First-principles data

1. amorphous Zn2SiO4, reaction Zn-O + HCl → Zn-Cl + H-O of one molecule with one Zn-O bond, at one 1.95 Å bond picked as typical, with the attacked Zn bonded to 4 O, and the leaving O to 1 Si and 2 Zn at angles of 109° and 135° to the bond, in the product: r2SCAN+rVV10 (remark: a learned potential made the glass; other bonds change too; the molecule falls apart with no barrier) Bader charge on Zn at the site of attack 1.31 e, AIM charge on the departing oxygen atom -1.47 e, QTAIM charge of the molecule's Cl atom -0.61 e, Bader charge q(H) of the transferred atom 0.65 e